| formula | symmetry | functional | colour CIELAB (L*) | colour CIELAB (a*) | colour CIELAB (b*) | colour CIELAB (C*) |
|---|---|---|---|---|---|---|
| Sc2FePd | P4/mmm | r2SCAN meta-GGA | 76 | 4 | 8 | 8 |
| CoNiIrGa | No. 216 | r2SCAN meta-GGA | 79 | 7 | 12 | 13 |
| Mg8Bi | No. 139 | r2SCAN meta-GGA | 92 | 0.00 | 0.00 | 0.00 |
| RbCuZrTe2S | No. 63 | r2SCAN+rVV10 | 68 | -3 | 9 | 10 |
| Ca2ScRh7As3 | I-4m2 | r2SCAN meta-GGA | 79 | 3 | 1 | 3 |
| SrZrAs2 | R-3m | r2SCAN+rVV10 | 68 | 5 | 17 | 18 |
| LaY3Al4 | No. 123 | r2SCAN meta-GGA | 83 | 2 | 0.00 | 2 |
| Ni6CuB2 | No. 71 | r2SCAN meta-GGA | 83 | 1 | 3 | 3 |
| CaIn3Ga | C2/m | r2SCAN meta-GGA | 89 | 1 | 0.00 | 1 |
| Zr2NbRu5B2 | P4/mbm | r2SCAN meta-GGA | 80 | 0.00 | 0.00 | 1 |
| BaLa3Au4 | No. 6 | r2SCAN meta-GGA | 79 | -3 | 21 | 21 |
| LaSn2Bi | No. 123 | r2SCAN+rVV10 | 85 | 1 | 2 | 2 |